Computed values

KIrS2(11-20) slab [R3m], 5.5-Å-thick slab
functional: DFT (r2SCAN)
work function: 3.5 eV

AgC4NH3I [P-1], Al substituting for C (site 3 of 4), 1 in 16
functional: r²SCAN+D3(BJ)
substitution energy E_sub: 1.7 eV

TiSnPt2Se8, V substituting for Pt (site 1 of 2) in a sheet, 1 in 6
functional: hybrid DFT (HSE06)
calculated largest gap near E_F: 1.073 eV
calculated highest occupied to lowest unoccupied eigenvalue gap: 1.073 eV
total spin magnetic moment of the cell: 1 μ_B
maximum atom-resolved spin moment: 1.237 μ_B

In6ReO12 [R-3], neutral O_{i}, simulation box of 38 atoms
functional: DFT (r2SCAN)
total spin magnetic moment of the cell: 0.000 μ_B

TiWRh3Co3 [P-4m2]
functional: BEEF-vdW
electronic density of states near the Fermi level (within about 0.4 eV): 0.870 states/eV per atom

Ti3Rh2Pt2(001) slab [C2/m], 12.6-Å-thick slab
functional: r²SCAN+SOC
electronic density of states near the Fermi level (within about 0.2 eV): 0.720 states/eV per atom

Ca2RhPt3 [R-3m], neutral V_{Ca}, simulation box of 24 atoms
functional: MGGAC
electronic density of states near the Fermi level (within about 0.4 eV): 0.457 states/eV per atom

TiAu2Zn2 [Cmcm]
functional: PET-MAD-S 1.6 (machine-learned potential)
remark: without LO-TO splitting
maximum zone-center phonon frequency (no LO-TO splitting): 240 cm⁻¹

TaPt2SSe5 [Cm], 2D slab, 1-layer
functional: SG4
remark: doubtful
work function: 4.2 eV

Zr2Ge [I4/mcm]
functional: DFT (LDA)
remark: doubtful: it includes the strain energy of another functional's geometry
ΔE_f: -0.8 eV per atom

InGaAl2N4 [P-42c], Mg_{In}, 1 out of 4
functional: DFT (r2SCAN)
a: 4.542 angstrom
lattice parameter c: 9.058 angstrom
mean dopant–neighbour distance over the 4 closest atoms: 2.095 angstrom
volumetric strain based on volume per atom: -0.896 %

Ti5CuSb2 [I4/mcm], Hf substituting for Ti (6-fold site), 5% Hf
functional: HSE12
electronic density of states near the Fermi level (within about 0.4 eV): 0.564 states/eV per atom

Li12Cu3Se2Br13 [P1], short dopant–dopant distance
functional: DFT-PBEsol
calculated highest occupied to lowest unoccupied eigenvalue gap: 0.802 eV

NbV4In [F-43m], neutral In vacancy, 24-atom cell, from the pure elements
functional: r²SCAN+rVV10
remark: doubtful: it includes the strain energy of another functional's geometry
formation enthalpy: 4.8 eV

UCuSb2(100) slab [P4/nmm], 6.4-Å-thick slab
functional: DFT (LDA)
remark: doubtful: it includes the strain energy of another functional's geometry
γ_surf: 1.3 J/m2

CsCl-type TiRu, Hf_{Ru}, 1 out of 16
functional: hybrid DFT (HSE06)
electronic density of states near the Fermi level (within about 0.4 eV): 0.359 states/eV per atom

La3CuO6 [Cmc2_1]
functional: r²SCAN+rVV10
calculated largest gap near E_F: 3.079 eV
calculated highest occupied to lowest unoccupied eigenvalue gap: 0.698 eV

LiMgCl2Br(010) slab [P2_1/m], 5.6-Å-thick slab
functional: hybrid DFT (HSE06)
calculated E_gap: 5.7 eV

Co3Al(11-20) slab [P-6m2], 3.8-Å-thick slab
functional: PBEsol+SOC
calculated E_gap: 0.0 eV

CsGdS2 [P6_3/mmc], Bi_{S}, 1 out of 16
functional: DFT-PBEsol
remark: doubtful
maximum atom-resolved spin moment: 6.938 μ_B

KLiO(001) slab [Cmce], 12.8-Å-thick slab
functional: HLE16
E_vac − E_CBM: 1.6 eV

SrHgSn [Cmc2_1], neutral C_{i}, simulation box of 24 atoms
functional: DFT-PBEsol
largest displacement of a host atom: 1.080 angstrom

molybdenum diphosphide (MoP2) [Cmc2_1], Ru_{Mo}, 1 out of 12
functional: hybrid DFT (HSE06)
substitution energy E_sub: 0.6 eV

ZrSi3S8 [P-3m1]
functional: rVV10
B_0: 42 GPa